Calculations on the aqueous reaction H2O + [GeF6]²⁻ → HF + [GeF5(OH)]²⁻ (undissociated molecules at 1 mol/L in pure water, no explicit solvent) with DLPNO-CCSD(T)/CBS//B3LYP-D4 plus ωB97M-V/SMD solvation (remark: checked against only a few measurements; the continuum hydrates HF too weakly; continuum solvation is poor at so high a charge) yield a Gibbs free energy of reaction at 25 °C of 52.8 kJ/mol.